Calculated properties

Y3Ge2 (P4/mbm, tetragonal); SevenNet-l3i5 (machine-learned potential); V/N 25 Å³ per atom